Calculations on Ra2Pt2Ag (Immm) with isotropic Eliashberg theory in r2SCAN yield a r2SCAN superconducting transition temperature from isotropic Eliashberg theory of 0.0 K.
With isotropic Eliashberg theory in r2SCAN, we obtain for Ti2NbAlC2 (P6_3/mmc) a r2SCAN superconducting transition temperature from isotropic Eliashberg theory of 0.0 K.
With isotropic Eliashberg theory in r2SCAN, we obtain for Zr2Nb2In (P4/nmm) a r2SCAN superconducting transition temperature from isotropic Eliashberg theory of 10.0 K.
With isotropic Eliashberg theory in r2SCAN, we obtain for Ni3PtSi4 (P2_1/m) a r2SCAN superconducting transition temperature from isotropic Eliashberg theory of 0.0 K.